First-principles data

ωB97M-V//ωB97X-D3(BJ) gives dissociative ionization of gaseous Si<sub>2</sub>HCl<sub>5</sub> into Si(SiCl<sub>3</sub>)Cl<sub>2</sub> + H⁺ + 2 e⁻ by electron impact (parent molecule: pentachlorodisilane) (remark: not checked against measurements) a minimum energy thermochemically required for the reaction at 0 K of 17.20 eV.
B2GP-PLYP-D3(BJ)//ωB97X-D3(BJ) predicts that the gas-phase dissociative electron attachment e⁻ + SnCl3(NH2) → SnCl2(NH2) + Cl⁻ (remark: not checked against measurements) has a minimum energy thermochemically required for the reaction at 0 K of 0.03 eV.
B2GP-PLYP-D3(BJ)//ωB97X-D3(BJ) gives dissociative ionization of gaseous IrO<sub>2</sub>Cl into IrO<sub>2</sub> + Cl⁺ + 2 e⁻ by electron impact (remark: not checked against measurements) a minimum energy thermochemically required for the reaction at 0 K of 16.43 eV.
PBE0-D3(BJ)//ωB97X-D3(BJ) predicts that e + BH<sub>2</sub>(CO) → H + BH(CO)+ + 2e (dissociative ionization, gas phase) (remark: not checked against measurements) has a minimum energy thermochemically required for the reaction at 0 K of 13.09 eV.
CCSD(T)//ωB97X-D3(BJ) predicts that the reaction MoF<sub>2</sub>Cl(g) + e⁻ → MoFCl(g) + F⁻(g) (remark: not checked against measurements) has a minimum energy thermochemically required for the reaction at 0 K of 1.97 eV.
ωB97M-V//ωB97X-D3(BJ) gives the gas-phase dissociative ionization e⁻ + Mo(iPr)F5 → Mo(iPr)F4⁺ (as loosely held pieces) + F + 2 e⁻ (remark: not checked against measurements; a ground state's spin is unsure; DFT may falsely share the charge between the ion's pieces) a minimum energy thermochemically required for the reaction at 0 K of 11.75 eV.
ωB97M-V//ωB97X-D3(BJ) predicts that the gas-phase ion-pair formation e⁻ + AsMe2 → AsMe⁺ + CH3⁻ + e⁻ (remark: not checked against measurements) has a minimum energy thermochemically required for the reaction at 0 K of 10.97 eV.
ωB97M-V//ωB97X-D3(BJ) predicts that the gas-phase ion-pair formation e⁻ + Ir(allyl) → Ir⁻ + allyl⁺ + e⁻ (remark: not checked against measurements; includes a large, rough spin-orbit shift) has a minimum energy thermochemically required for the reaction at 0 K of 9.53 eV.
PBE0-D3(BJ)//ωB97X-D3(BJ) predicts that the gas-phase DEA pathway of NbF<sub>5</sub>(AsH<sub>3</sub>) with NbF<sub>5</sub>⁻ as the ionic fragment and AsH<sub>3</sub> as the neutral fragment (remark: not checked against measurements) has a minimum energy thermochemically required for the reaction at 0 K of -1.43 eV.
ωB97M-V//ωB97X-D3(BJ) predicts that e + SeHI → I + SeH+ + 2e (dissociative ionization, gas phase) (remark: not checked against measurements) has a minimum energy thermochemically required for the reaction at 0 K of 11.37 eV.
B2GP-PLYP-D3(BJ)//ωB97X-D3(BJ) gives the gas-phase dissociative electron attachment e⁻ + Sn(CH2SiMe3)Cl3 → Sn(CH2SiMe3)Cl2 + Cl⁻ (remark: not checked against measurements) a minimum energy thermochemically required for the reaction at 0 K of 0.20 eV.
B2GP-PLYP-D3(BJ)//ωB97X-D3(BJ) gives the gas-phase dissociative ionization e⁻ + YH2(NH2) → YH2 + NH2⁺ + 2 e⁻ (remark: not checked against measurements) a minimum energy thermochemically required for the reaction at 0 K of 15.43 eV.
r2SCAN-D4//ωB97X-D3(BJ) predicts that the gas-phase dissociative ionization e⁻ + Ga(C5Me5)Me2 → Ga(C5Me5)Me + CH3⁺ + 2 e⁻ (remark: not checked against measurements) has a minimum energy thermochemically required for the reaction at 0 K of 12.94 eV.
PBE0-D3(BJ)//ωB97X-D3(BJ) predicts that the gas-phase dissociative ionization e⁻ + C2H5I → CH3CHI⁺ + H + 2 e⁻ (parent molecule: iodoethane) has a minimum energy thermochemically required for the reaction at 0 K of 11.69 eV.
r2SCAN-D4//ωB97X-D3(BJ) gives the gas-phase dissociative electron attachment e⁻ + Re(O)H → ReH⁻ + O (remark: not checked against measurements; includes a large, rough spin-orbit shift; a ground state's spin is unsure) a minimum energy thermochemically required for the reaction at 0 K of 6.00 eV.
B2GP-PLYP-D3(BJ)//ωB97X-D3(BJ) predicts that gas-phase H⁺ formation via e⁻ + MnH → Mn + H⁺ + 2e⁻ (remark: not checked against measurements; a ground state's spin is unsure) has a minimum energy thermochemically required for the reaction at 0 K of 15.02 eV.
CCSD(T)//ωB97X-D3(BJ) gives the gas-phase dissociative ionization e⁻ + NiCl2(OH2) → NiCl2 + H2O⁺ + 2 e⁻ (remark: not checked against measurements) a minimum energy thermochemically required for the reaction at 0 K of 13.32 eV.
PBE0-D3(BJ)//ωB97X-D3(BJ) gives the reaction SbF<sub>5</sub>(g) + e⁻ → SbF<sub>4</sub>(g) + F⁻(g) (remark: not checked against measurements) a minimum energy thermochemically required for the reaction at 0 K of 0.78 eV.
CCSD(T)//ωB97X-D3(BJ) gives the gas-phase ion-pair formation e⁻ + B(O)H → BO⁻ + H⁺ + e⁻ (remark: not checked against measurements) a minimum energy thermochemically required for the reaction at 0 K of 15.82 eV.
r2SCAN-D4//ωB97X-D3(BJ) predicts that the gas-phase dissociative ionization e⁻ + Mn(MeCp)(CO) → Mn(MeCp)⁺ + CO + 2 e⁻ (remark: not checked against measurements) has a minimum energy thermochemically required for the reaction at 0 K of 7.84 eV.
ωB97M-V//ωB97X-D3(BJ) gives the gas-phase dissociative electron attachment e⁻ + CF3SO3H → CF2SO2OH⁻ + F (parent molecule: trifluoromethanesulfonic acid) (remark: not checked against measurements) a minimum energy thermochemically required for the reaction at 0 K of 2.65 eV.
ωB97M-V//ωB97X-D3(BJ) predicts that the gas-phase dissociative electron attachment e⁻ + Nb(NtBu)F3 → Nb(NtBu)F2⁻ + F (remark: not checked against measurements) has a minimum energy thermochemically required for the reaction at 0 K of 4.86 eV.
r2SCAN-D4//ωB97X-D3(BJ) predicts that the gas-phase dissociative electron attachment e⁻ + Ru(CO)3(thf) → Ru(CO)2(thf)⁻ + CO (thf: tetrahydrofuran) (remark: not checked against measurements) has a minimum energy thermochemically required for the reaction at 0 K of 1.09 eV.
CCSD(T)//ωB97X-D3(BJ) gives the gas-phase DEA pathway of GeH<sub>2</sub>(SiH<sub>3</sub>) with GeH<sub>2</sub>⁻ as the ionic fragment and SiH<sub>3</sub> as the neutral fragment (remark: not checked against measurements) a minimum energy thermochemically required for the reaction at 0 K of 1.00 eV.